Computed values

amorphous HfO₂ film on amorphous SiO₂, Hf atom (bonded to 8 O at 2.03 to 2.80 Å; bonded to the added O; 2.1 Å into the amorphous HfO2 from the interface) at interstitial O (charge -2; 2.8 Å into the amorphous HfO2 from the interface) in a stack; PBEsol ΔSCF on HSE06 geometries (remark: atoms' shifts narrowly missed their lab check; one small model of the interface; includes a wider rearrangement of the stack; atoms move off their sites; the frozen core made Hf's shifts 21% too large in test molecules); core-level Hf 4f binding-energy shift (relative to the mean line inside the amorphous HfO2 without the defect) -0.49 eV; initial-state part of the Hf 4f shift (relative to the mean line inside the amorphous HfO2 without the defect) -0.54 eV; final-state (screening) part of the Hf 4f shift (relative to the mean line inside the amorphous HfO2 without the defect) 0.05 eV
(110) silicon with HfO₂ over an interlayer of SiO₂, Hf atom (bonded to 6 O at 1.97 to 2.34 Å and 1 H at 2.03 Å; bonded to the added H; 1.2 Å into the amorphous HfO2 from the SiO2/HfO2 interface nearest the channel's lower face) at interstitial H (charge -1; 0.6 Å into the amorphous SiO2 from the SiO2/HfO2 interface nearest the channel's lower face) in a stack; PBEsol ΔSCF on HSE06 geometries (remark: atoms' shifts narrowly missed their lab check; one small model of the interface; a final state kept from drawing electrons into an empty level; the frozen core made Hf's shifts 21% too large in test molecules); core-level Hf 4f binding-energy shift (relative to the mean line inside the amorphous HfO2 without the defect) -0.51 eV; initial-state part of the Hf 4f shift (relative to the mean line inside the amorphous HfO2 without the defect) -0.47 eV; final-state (screening) part of the Hf 4f shift (relative to the mean line inside the amorphous HfO2 without the defect) -0.04 eV
monoclinic HfO₂, La-for-Hf substitution adjacent to a Cu interstitial defect, charge +2, atom: Hf with 7 O at 2.04 to 2.21 Å and 1 Cu at 2.58 Å, 2.6 Å from the defect; r²SCAN ΔSCF (remark: such values missed their lab check, which had only other elements; the frozen core may make Hf's shifts 10 to 20% too large); core-level Hf 4f binding-energy shift (relative to the perfect crystal) 0.47 eV; initial-state part of the Hf 4f shift (relative to the perfect crystal) 0.52 eV; final-state (screening) part of the Hf 4f shift (relative to the perfect crystal) -0.05 eV
amorphous HfO2 on amorphous In2O3, Hf atom (bonded to 5 O at 2.00 to 2.13 Å and 1 F at 2.35 Å; bonded to the added F; 3.3 Å into the amorphous HfO2 from the interface) at an O vacancy with added F (charge +1; 2.3 Å into the amorphous HfO2 from the interface) in a stack; PBEsol ΔSCF on HSE06 geometries (remark: atoms' shifts narrowly missed their lab check; one small model of the interface; the frozen core made Hf's shifts 21% too large in test molecules); core-level Hf 4f binding-energy shift (relative to the same atom without the defect) 0.30 eV; initial-state part of the Hf 4f shift (relative to the same atom without the defect) 0.31 eV; final-state (screening) part of the Hf 4f shift (relative to the same atom without the defect) -0.01 eV
Hf₀.₅Zr₀.₅O₂ (orthorhombic, (100) orientation) on SiO₂ (amorphous), Hf atom (bonded to 8 O at 2.04 to 2.66 Å; 4.7 Å from the defect's centre; 0.7 Å into the orthorhombic Hf0.5Zr0.5O2 from the interface) at an O vacancy with added H (charge +3; 1.4 Å into the amorphous SiO2 from the interface) in a stack; HSE06 ΔSCF (remark: atoms' shifts narrowly missed their lab check; one small model of the interface; the alloy is an ordered stand-in; includes a wider rearrangement of the stack; atoms move off their sites; the passivant doesn't stay bonded at the defect; the frozen core made Hf's shifts 21% too large in test molecules); core-level Hf 4f binding-energy shift (relative to the same atom without the defect) 1.15 eV
monolayer WS₂ capped with amorphous HfO₂, Hf atom (bonded to 5 O at 2.00 to 2.29 Å and 1 Hf at 3.79 Å; 2.0 Å from the defect's centre; 5.5 Å into the amorphous HfO2 from the interface) at an O vacancy (charge 0; 4.2 Å into the amorphous HfO2 from the interface) in a stack; r²SCAN ΔSCF on HSE06+D3(BJ) geometries (remark: atoms' shifts narrowly missed their lab check; one small model of the interface; the frozen core made Hf's shifts 21% too large in test molecules); core-level Hf 4f binding-energy shift (relative to the same atom without the defect) -0.48 eV
HfO₂ on (0001)-oriented GaN, Hf atom (bonded to 4 O at 2.07 to 2.12 Å and 3 N at 2.42 to 2.61 Å; 2.6 Å from the defect's centre; 0.8 Å into the amorphous HfO2 from the interface at the N face (000-1) of GaN) at an N dangling bond (backed by three Ga) (charge -1; 0.9 Å into the GaN from the interface at the N face (000-1) of GaN) in a stack; PBEsol ΔSCF on HSE06 geometries (remark: atoms' shifts narrowly missed their lab check; one small model of the interface; the frozen core made Hf's shifts 21% too large in test molecules); core-level Hf 4f binding-energy shift (relative to the mean line inside the amorphous HfO2 without the defect) 0.02 eV; initial-state part of the Hf 4f shift (relative to the mean line inside the amorphous HfO2 without the defect) 0.21 eV; final-state (screening) part of the Hf 4f shift (relative to the mean line inside the amorphous HfO2 without the defect) -0.19 eV
c-In₂O₃, Hf-for-In substitution adjacent to a F interstitial defect, charge 0, on the In site with 6 O at 2.13 to 2.23 Å, atom: Hf with 6 O at 2.06 to 2.19 Å and 1 F at 2.10 Å, part of the defect; r²SCAN ΔSCF (remark: such values missed their lab check, which had only other elements; the frozen core may make Hf's shifts 10 to 20% too large); core-level Hf 4f binding-energy shift (relative to Hf on In's site at charge +1) -0.34 eV; initial-state part of the Hf 4f shift (relative to Hf on In's site at charge +1) -0.36 eV; final-state (screening) part of the Hf 4f shift (relative to Hf on In's site at charge +1) 0.02 eV